compound, space group, theory, result
tetragonal NiTbB4, I4/mmm, r²SCAN, avg. Bader vol. (Tb) 14.4 Å3; avg. Bader vol. (Ni) 11.3 Å3; avg. Bader vol. (B) 8.6 Å3
tetragonal AlAuMg2Se4, I-42m, r²SCAN+rVV10, avg. Bader vol. (Mg) 6.7 Å3; avg. Bader vol. (Au) 27.9 Å3; avg. Bader vol. (Al) 6.2 Å3; avg. Bader vol. (Se) 37.9 Å3
cubic CeRbFr2Cl6, Fm-3m, r²SCAN+U, avg. Bader vol. (Fr) 51.2 Å3; avg. Bader vol. (Rb) 26.3 Å3; avg. Bader vol. (Ce) 19.6 Å3; avg. Bader vol. (Cl) 40.1 Å3
triclinic C12H28O4P2Se4, P-1, r²SCAN+rVV10, avg. Bader vol. (C) 9.0 Å3; avg. Bader vol. (H) 7.2 Å3; avg. Bader vol. (P) 8.7 Å3; avg. Bader vol. (O) 14.7 Å3; avg. Bader vol. (Se) 36.1 Å3